Simulation summary

According to HSEsol, rhombohedral Sr₂NaO₂I in R3̄m, #166 has a calculated smallest direct gap of 2.284 eV.

At the PET-OMAD-S (machine-learned potential) level, Sc5In2N7 in C2/m (C2/m order with 38% unlike pairs) shows a volume of 11.5 Å³/atom.

At the DFT-PBEsol level, Ga2Te5 in I4/m (remark: doubtful) shows a mean electron effective mass of 0.15 m_e.

At the DFT-PBEsol level, orthorhombic NbWCr₄ in Pmma, #51 shows a formation energy of 0.02 eV/atom.